1. Tl3Mn2PaTe6 in C2/m: r2SCAN+rVV10 volume 31.4 Å³/atom
2. brownmillerite-type La2Co2O5: r2SCAN+U volume 13.8 Å³/atom